SevenNet-0 (machine-learned potential) run on Zn₂Cd₂S₂SeTe (C2), 1 + 1 superlattice finished: Debye temperature from elastic constants = 196.6 K
DFT-r2SCAN run on wolframite-type MnWO₄ (remark: not the ground state) finished: magnetic moment per atom = 0.83 Bohr magnetons per atom
RPA@r2SCAN run on GaVO₄ (I4̄) finished: ΔEf = -2.14 eV atom⁻¹
DFT-r2SCAN run on NbNiPd (Pmmn), 2 + 2 superlattice finished: density of states N(E) averaged over approximately EF ± 0.4 eV = 0.663 states/eV per atom
DFT-PBEsol run on rhombohedral CsGeI₃ (remark: doubtful: the k-mesh, or the interpolation on it, may be too coarse) finished: harmonic average of the effective mass of holes over crystal directions = 0.147 m0
DFT-r2SCAN run on Ti2TaMoCu2 (P4mm), 1 + 1 superlattice finished: density of states N(E) averaged over approximately EF ± 0.4 eV = 0.716 states/eV per atom
PBEsol+DMFT run on Ta₂Cr₃Co (R3̄m) finished: maximum long-time d-shell magnetic moment in the paramagnetic phase = 0.326 Bohr magnetons, largest instantaneous d-electron local moment = 1.959 Bohr magnetons, QP mass enhancement = 1.286
RPA@r2SCAN run on HfTiIr₂ (P4/mmm), 1 + 1 superlattice finished: ΔEf = -0.89 eV atom⁻¹
EAM (force field) run on Pd4Au (Immm) finished: bulk elastic modulus = 184 GPa
DFT (LDA) run on zinc-blende HgSe finished: theoretical bandgap energy = 0.00 eV [experimental value: band gap = 0.0 eV (zero-gap material)]
GFN1-xTB (tight binding) run on NiAs-type AlP (P6₃/mmc) finished: V/N = 17.6 Å³ per atom
SCAN run on RhSn₂ (Cmce) (remark: doubtful: it includes the strain energy of another functional's geometry) finished: ΔEf = -0.44 eV atom⁻¹